uncharged aqueous species [Cd(C₅H₇O₂)(OH)(H₂O)₂], distorted trigonal bipyramidal, singlet, ligand bound by 2 carbonyl O; ligand, in any protonation state: acetylacetonate
functional: B3LYP-D4/C-PCM with no outer waters
O-H bond length of the most positive H: 0.971 Å
zero-point energy: 445.5 kJ/mol
coordination number of Cd: 5

[Pt(C₃H₄N₂)₂(H₂O)₂]2+ cation in aqueous media, square planar, singlet, ligand bound by 2 ring N, protonated at ring N ×2; ligand, in any protonation state: pyrazole
functional: B3LYP-D4/C-PCM with no outer waters
O-H bond length of the most positive H: 0.975 Å
zero-point energy: 522.0 kJ/mol
coordination number of Pt: 4